When the Fe_Si defect (site 2 of 2) in kyanite (Al₂O₅Si) [P1̄, triclinic] (1-in-4 replacement) is calculated with r2SCAN, the total magnetization of the cell is 4.001 μ_B and the maximum local spin moment is 3.303 μ_B.

We ran r²SCAN+rVV10 on the Zn_Fe defect in iron trifluoride (FeF₃) [I4₁/amd, tetragonal] (1-in-8 replacement) (remark: doubtful: the moment doesn't fit the electron count, so bands are partly filled on this k-mesh) and found that its total magnetization of the cell is 5.333 μ_B and its maximum local spin moment is 4.154 μ_B.

When the neutral V_Li defect in Br₆HfLi₂ [P3̄1m, trigonal] (27-atom host supercell) is calculated with rev-vdW-DF2, the total magnetization of the cell is 0.920 μ_B and the maximum local spin moment is 0.092 μ_B.

When the Gd_Sr defect in cubic perovskite strontium metasilicate (1-in-8 replacement) is calculated with HSE06 (remark: doubtful), the total magnetization of the cell is 7.75 μ_B and the maximum local spin moment is 6.847 μ_B.